Computed values

MgCd3HgTe5 [Imm2] by MACE-MPA-0 (machine-learned potential) (remark: without LO-TO splitting) => ω_max(Γ) 236 cm-1
Al6Cu2NiCo [P3m1, No. 156] by EAM (force field) (remark: without LO-TO splitting) => ω_max(Γ) 318 cm-1
HfMoCN [P3m1] by LDA (remark: without LO-TO splitting) => ω_max(Γ) 734 cm-1
Hf2CO [R-3m] by MACE-MPA-0 (machine-learned potential) (remark: without LO-TO splitting) => ω_max(Γ) 453 cm-1
Pd2Ni3 [Immm] by MEAM (force field) (remark: without LO-TO splitting) => ω_max(Γ) 270 cm-1
WAg4O4 [I4/mmm, No. 139] by LDA (remark: without LO-TO splitting) => ω_max(Γ) 782 cm-1
NbTiHfN3 [I4mm, No. 107] by PET-OMat-S (machine-learned potential) (remark: without LO-TO splitting) => ω_max(Γ) 629 cm-1
Co4Fe [C2/m, No. 12] by EAM (force field) (remark: without LO-TO splitting) => ω_max(Γ) 292 cm-1
Cu4OS [P-43m, No. 215] by PBEsol (remark: without LO-TO splitting) => ω_max(Γ) 612 cm-1
ordered Sc0.4In0.4Al0.2N [C2/m, No. 12] by PBEsol (remark: without LO-TO splitting) => ω_max(Γ) 630 cm-1
LaBiO2I2 [P4mm] by PBE+D3(BJ) (remark: without LO-TO splitting) => ω_max(Γ) 436 cm-1
SnZrSe4 [P2/m, No. 10] by LDA (remark: without LO-TO splitting) => ω_max(Γ) 249 cm-1